First-principles data

Within r²SCAN, Sr4N2FBr (space group R-3m) is found to have an effective mass of electrons of 0.37 m_0. ZnAs2F12 (space group P-1, triclinic) (at a pressure of 1.5 GPa) was studied in rev-vdW-DF2, where its effective mass of electrons equals 0.75 m_0. Within WC, YAgSe2 (space group R-3m, rhombohedral) is found to have an effective mass of electrons of 0.80 m_0. Within r²SCAN, KH2PO3Te (space group Cm, monoclinic) is found to have an effective mass of electrons of 0.68 m_0. Within optB88-vdW, C4H4I2ZnN2 (space group Imma) is found to have an effective mass of electrons of 1.56 m_0. Within HSE, Li2Ni2TeO6 (space group C2/m, monoclinic) (remark: not the ground state) is found to have an effective mass of electrons of 0.60 m_0. Pb4Al6O12Te (space group I-43m, cubic) was studied in GGA-PBEsol, where its effective mass of electrons equals 0.77 m_0. Within DFT-LDA, BaAgAlF6 (space group P312, trigonal) (at a pressure of 1.5 GPa) is found to have an effective mass of electrons of 0.59 m_0. Within GGA-PBEsol, GaAlN2 (space group Cm, monoclinic) ((001) plane strained biaxially by -1.6%) is found to have an effective mass of electrons of 0.25 m_0. Within LAK, C2H2Cl4 (space group P21/c, monoclinic) (remark: doubtful) is found to have an effective mass of electrons of 7.22 m_0. Within GGA-PBEsol, Zr2PtNiSi2 (space group R3m, rhombohedral) is found to have an effective mass of electrons of 1.45 m_0. β-TaNO (space group P21/c) was studied in r2SCAN+SOC, where its effective mass of electrons equals 0.90 m_0. Sr2MoO5 (space group I4mm, tetragonal) was studied in TPSS, where its effective mass of electrons equals 6.50 m_0. Within HSEsol, Xe (space group P63/mmc, hexagonal) is found to have an effective mass of electrons of 0.45 m_0. C2H4N2Se2 (space group P21/c) was studied in HSE06+D3, where its effective mass of electrons equals 1.05 m_0. LiVSe2 (space group R3m, rhombohedral) ((0001) plane strained biaxially by +1.5%) was studied in r²SCAN, where its effective mass of electrons equals 0.98 m_0. Ga7AlN8 (space group Cm, monoclinic) was studied in mBJ, where its effective mass of electrons equals 0.25 m_0. Within r²SCAN, AgTaO3 (space group C2/m, monoclinic) (at a pressure of 1.5 GPa) is found to have an effective mass of electrons of 0.52 m_0. Within r2SCAN+SOC, GaAlSb2 (space group P3m1, trigonal) is found to have an effective mass of electrons of 0.10 m_0. Within r²SCAN, Sn2Pb2GeSTe4 (space group Imm2, orthorhombic) (+1% biaxial (001) strain at constant perpendicular cell length) (remark: doubtful) is found to have an effective mass of electrons of 0.38 m_0. Within GGA-PBEsol, Hf2N2O (space group C2/m, monoclinic) ((001) plane strained biaxially by -2%) is found to have an effective mass of electrons of 1.47 m_0. Within vdW-DF3-opt1, cubic YOH (space group F-43m, cubic) is found to have an effective mass of electrons of 0.63 m_0. Within GGA-PBEsol, Al3VO7 (space group R3m, rhombohedral) (in the unit cell of Ga3VO7) (remark: doubtful) is found to have an effective mass of electrons of 5.11 m_0. CaO2 (space group Pna21) was studied in GGA-PBEsol (remark: doubtful), where its effective mass of electrons equals 1.94 m_0.